Calculated properties

α-cristobalite SiO2(101) with 4.9 single silanols per nm², C atom (in C9H23Al2O2; bonded to 3 H and C; one of 4 alike) of the adsorbed product of the step O-SiMe3* + [AlMe2(OiPr)]2 → O-Al2Me3(OiPr)2* + SiMe4 (earlier: SiMe3(NMe2) binds at O-H and loses NMe2 as HNMe2), coverage 0.61 per nm²
functional: HSE06 ΔSCF on r²SCAN+rVV10 geometries
remark: its lab check passed, but had no case like this; the product may have lower forms
core-level C 1s binding energy (from the vacuum level of the adsorbate-free surface, calibrated to one measured line): 290.39 eV